{"formula": "MgCd₂HgS₄", "sg": "Pm", "case": "neutral Hg self-interstitial, 32-atom supercell, referenced to the pure elements", "xc": "GGA-PBEsol", "formation enthalpy [eV]": 1.94}
{"formula": "(100)-oriented MnPt₇Si₂ surface", "sg": "I4/mmm", "case": "thickness t = 3.9 Å", "xc": "HSE06 hybrid DFT", "remark": "not the ground state", "net spin moment [μB per atom]": 0.51}
{"formula": "Fe₁₅Co", "sg": "Pm-3m", "xc": "r2SCAN+rVV10", "electronic density of states near the Fermi level (within about 0.4 eV) [states/eV per atom]": 0.705, "spin polarisation of the electronic states near the Fermi level [%]": -60.19, "highest spin magnetic moment among all atomic sites [μB]": 2.807}
{"formula": "Ti₄PdPt₃", "sg": "Fmm2", "xc": "GGA-PBEsol", "formation energy from the elements [eV atom⁻¹]": -0.86}
{"formula": "(11-20)-oriented SrGe₂ surface", "sg": "R-3m", "case": "thickness t = 6.2 Å", "xc": "PBEsol+D3(BJ)", "computed bandgap energy [eV]": 0.00}
{"formula": "Ir₄Ni", "sg": "I4/m", "xc": "r2SCAN meta-GGA", "a-axis lattice constant [Å]": 5.999, "unit-cell parameter c [Å]": 3.789, "ρ_calc [g/cm^3]": 20.16, "mean distance to the closest neighbouring atom [Å]": 2.665, "average distance between Ni and its 12 nearest neighbours [Å]": 2.677}
{"formula": "ZrNi₂Si₂", "sg": "I4/mmm", "case": "In atom occupying a Si lattice site, 1 in every 10 substituted", "xc": "r2SCAN meta-GGA", "electronic density of states near the Fermi level (within about 0.4 eV) [states/eV per atom]": 0.598}
{"formula": "KHg₂AlS₄", "sg": "I222", "case": "neutral Hg antisite on the Al site, 32-atom supercell, referenced to the pure elements", "xc": "r2SCAN+rVV10", "formation enthalpy [eV]": 4.46}
{"formula": "CdGeP₂ chalcopyrite", "case": "Au atom occupying a Ge lattice site, 1 in every 10 substituted", "xc": "rev-vdW-DF2", "remark": "doubtful: it includes the strain energy of another functional's geometry", "ΔE_sub [eV]": 1.84}
{"formula": "Hf2Zr2VS10", "sg": "P3m1", "case": "Cl substituting for S (site 2 of 10), 1 in 30", "xc": "PBEsol+DMFT", "largest local d moment surviving at long times in the paramagnet [μB]": 1.357, "largest unscreened (instantaneous) d-shell local moment [μB]": 2.102}
{"formula": "Sn3Ge3Se2Te4", "sg": "P1", "case": "neutral Te vacancy (site 3 of 4), 24-atom cell, from the pure elements", "xc": "DFT-LDA", "remark": "doubtful: it includes the strain energy of another functional's geometry", "formation enthalpy [eV]": 2.65}
{"formula": "Au6In2Bi3Sb", "sg": "Pm", "xc": "optB88-vdW", "computed bandgap energy [eV]": 0.00}
{"formula": "GeS", "case": "neutral Ge-site vacancy in a sheet, 32-atom supercell", "xc": "GGA-PBEsol", "remark": "doubtful", "ionization potential (IP) [eV]": 6.17}
{"formula": "(001)-oriented B19 VPt surface", "case": "thickness t = 19.0 Å", "xc": "HSE06 hybrid DFT", "remark": "doubtful: it includes the strain energy of another functional's geometry", "specific surface energy [J/m^2]": 2.09}
{"formula": "MgLa₃Bi₅", "sg": "P6₃/mcm", "xc": "vdW-DF2", "electronic density of states near the Fermi level (within about 0.4 eV) [states/eV per atom]": 0.622}
{"formula": "(101)-oriented TiCuGeSi surface", "sg": "P4/nmm", "case": "thickness t = 10.0 Å", "xc": "r2SCAN meta-GGA", "electronic density of states near the Fermi level (within about 0.2 eV) [states/eV per atom]": 0.582}
{"formula": "B₄C₂SeS", "sg": "I-4", "xc": "GGA-PBEsol", "median optical transition energy [eV]": 6.777, "E_mix (ref. B₂CS and B₂CSe, both I-42d) [meV atom⁻¹]": 14.22}
{"formula": "CsMnCl₃", "sg": "R3m", "case": "In atom occupying a Mn lattice site (site 2 of 3), 1 in every 6 substituted", "xc": "BEEF-vdW", "remark": "doubtful: the moment doesn't fit the electron count, so bands are partly filled on this k-mesh", "cell spin magnetic moment [μB]": 5.781, "highest spin magnetic moment among all atomic sites [μB]": 4.479}
{"formula": "Hg₂NbF₆", "sg": "P-31m", "case": "neutral Nb antisite on the Hg site, 27-atom supercell, referenced to the pure elements", "xc": "GGA-PBEsol", "remark": "doubtful: the cell isn't fully relaxed", "formation enthalpy [eV]": 2.73}
{"formula": "Hg6Zn3TeS5Se3", "sg": "P1", "case": "close pair", "xc": "GGA-PBEsol", "remark": "doubtful: the reference from which the result counts may be unsound", "defect–defect interaction energy (negative if attractive) [eV]": -0.128}
{"formula": "Ti₂MoFe", "sg": "P4/mmm", "xc": "optPBE-vdW", "electronic density of states near the Fermi level (within about 0.2 eV) [states/eV per atom]": 0.790, "average vF [10⁵ m/s]": 4.460}
{"formula": "RbK3Cu2As2", "sg": "Pm", "xc": "vdW-DF3-opt1", "computed largest energy gap near the Fermi level [eV]": 1.094, "computed energy gap between occupied and unoccupied states [eV]": 1.094}
{"formula": "LuScNi₂Ga₄", "sg": "Amm2", "xc": "PET-OMat-S (machine-learned potential)", "mean atomic volume [Å³/atom]": 16.2}
{"formula": "TaSn₃S₂Se₆", "sg": "P3m1", "case": "neutral S antisite on the Se site (site 5 of 6), 36-atom supercell", "xc": "r2SCAN+D3(BJ)", "average nearest-neighbor outward relaxation at the defect site [Å]": -0.031, "maximum host-atom displacement Δr_max [Å]": 0.031}
{"formula": "CV₂", "sg": "P-3m1", "case": "Bi atom occupying a vanadium lattice site, doped with 16.7% bismuth", "xc": "PBEsol+DMFT", "largest local d moment surviving at long times in the paramagnet [μB]": 0.143, "largest unscreened (instantaneous) d-shell local moment [μB]": 1.792}
{"formula": "MgScPtAu", "sg": "F-43m", "xc": "MACE-MPA-0 (machine-learned potential)", "incompressibility [GPa]": 96}
{"formula": "Mg₃Ge₂", "sg": "P4₃2₁2", "xc": "HSE06 hybrid DFT", "electronic density of states near the Fermi level (within about 0.4 eV) [states/eV per atom]": 0.235}
{"formula": "MgLaZnIn2", "sg": "I-4m2", "case": "neutral Mg vacancy, 25-atom cell, from the pure elements", "xc": "HSE06 hybrid DFT", "remark": "doubtful: it includes the strain energy of another functional's geometry", "formation enthalpy [eV]": 0.51}
{"formula": "HfZr₅Sn₂Ge", "sg": "Amm2", "xc": "SevenNet-0 (machine-learned potential)", "incompressibility [GPa]": 103}
{"formula": "FePSe", "sg": "P2₁/c", "case": "Te atom occupying a P lattice site, 1 in every 12 substituted", "xc": "HSE06 hybrid DFT", "remark": "doubtful: it includes the strain energy of another functional's geometry", "ΔE_sub [eV]": 1.30}
{"formula": "AgBi2S3Cl", "sg": "P21/m", "case": "(010) surface, 4.0 Å film", "xc": "HSE06@PBE", "ionization potential (IP) [eV]": 6.09}
{"formula": "Y₂ZrO₅", "sg": "C2/c", "case": "neutral Zr antisite on the Y site, 32-atom supercell", "xc": "HSE06 hybrid DFT", "computed largest energy gap near the Fermi level [eV]": 5.517, "computed energy gap between occupied and unoccupied states [eV]": 0.000}